We ran PBE on a (0001) slab of TaSi2 (tantalum disilicide) (~9 Å thick, outermost Si replaced by As) (remark: doubtful) and found that its DOS near EF (about ±0.2 eV) is 0.293 states/eV per atom. When the (110) surface of Cu2InAl3 (Fmm2) (6.5 Å film) is calculated with PBE (remark: doubtful), the DOS near EF (about ±0.2 eV) is 0.287 states/eV per atom. When CoFe(010) (Cmmm, No. 65) (12.1 Å thick) is calculated with RPBE, the DOS near EF (about ±0.2 eV) is 0.859 states/eV per atom, the spin polarisation of the electronic states near the Fermi level is -63.12 % and the maximum spin magnetic moment on a single atom is 2.892 μ_B. When the (111) facet of Fe (iron) (Im-3m, No. 229) (12.7 Å thick) is calculated with LDA (remark: doubtful), the DOS near EF (about ±0.2 eV) is 1.200 states/eV per atom. We ran PBEsol on a (100) film of TaGa2Al (about 8 Å thick) and found that its DOS near EF (about ±0.2 eV) is 0.494 states/eV per atom. We ran r2SCAN+rVV10 on CGe2Si(11-20) (P3m1, No. 156) (5.3 Å thick) and found that its DOS near EF (about ±0.2 eV) is 0.555 states/eV per atom. We ran PBE on Ge2TaTi(010) (Amm2, No. 38) (6.1 Å thick) and found that its DOS near EF (about ±0.2 eV) is 0.927 states/eV per atom. We ran LDA on LiZr(100) (P4/nmm, No. 129) (7.5 Å thick) and found that its DOS near EF (about ±0.2 eV) is 0.969 states/eV per atom.